Computed values

crystal  symmetry  system  functional  remark  result  expt.
monoclinic GeSi2N4  P2_1/m, monoclinic  +1.6% uniaxial deformation along [001]  PBE  -  electron effective mass 0.42 m_e  -
rhombohedral lithium calcium manganese phosphide (Li3CaMnP3)  R-3, rhombohedral  -  r²SCAN  -  electron effective mass 1.17 m_e  -
monoclinic Ta-Co-Ru-Cu compound Ta4Co6RuCu  Cm, monoclinic  -  PBEsol  -  magnetic moment 0.18 Bohr magnetons per atom  -
iridium ruthenium chloride (IrRuCl6)  -  2D sheet, uniaxial ε = +2% along the shortest lattice translation  r²SCAN  -  magnetic moment 0.12 Bohr magnetons per atom  -
tetragonal La-Mn-Al compound LaMn4Al8  I4/mmm, tetragonal  -2.25% biaxial strain parallel to (001), zero out-of-plane strain  MACE-MPA-0 (machine-learned potential)  -  strain energy per atom 12.88 meV/atom; mean in-plane stress (negative in compression) -6.196 GPa  -
RbNaS  P4/nmm  -  RPBE  -  ΔHf -1.15 eV atom⁻¹  -
rhombohedral AsSb3STe5  R3m, rhombohedral  -  HSE06  -  calculated band-gap energy 0.48 eV  -
hexagonal zirconium molybdenum telluride (ZrMoTe4)  P-6m2, hexagonal  +4.5% biaxial strain parallel to (0001), zero out-of-plane strain  LDA  doubtful  average DOS within approximately ±0.2 eV of the Fermi level 0.323 states/eV per atom  -
trigonal yttrium scandium nitride (YSc5N6)  P-3m1, trigonal  -  HSE06  -  calculated Eg (direct) 1.878 eV  -
tetragonal Sc2Al2As3N  I4/mmm, tetragonal  -  PBEsol  -  average volume per atom 17.2 Å3/atom  -
tetragonal lutetium bismuth oxide (LuBiO3)  I4/mcm, tetragonal  -  MACE-MPA-0 (machine-learned potential)  -  frequency of the lowest Γ-point optical mode (negative values denote imaginary frequencies) -307.6 cm-1  -
rhombohedral magnesium iron oxide (MgFeO2)  R-3m, rhombohedral  +1% uniaxial deformation along [1-100]  optB86b-vdW  -  magnetic moment 1.00 Bohr magnetons per atom  -
RuCuAl4  I422  -  PBE  -  lattice constant a 5.999 angstrom; c 5.171 angstrom; ρ 4.863 g/cm3; average distance from each atom to its closest neighbor 2.569 angstrom; smallest first-neighbour distance of copper 2.569 angstrom; first-shell Cu bond distance (max.) 2.586 angstrom  -
rhombohedral silver bismuth niobium oxide (Ag2BiNbO6)  R-3, rhombohedral  -  PBE  doubtful  c 14.23 angstrom; mean bond length between the Bi site and its 6 nearest neighbours 2.158 angstrom  -
Ge2Ga2Te5  P-3m1  on the lattice of Ge2Sb2Te5  PBEsol  doubtful  average DOS within approximately ±0.2 eV of the Fermi level 0.411 states/eV per atom  -
hexagonal Mn-Bi compound MnBi  P6_3/mmc, hexagonal  -  revTPSS  -  magnetic moment 1.74 Bohr magnetons per atom  saturation moment per atom 1.92 μB (NiAs type, low-temperature phase)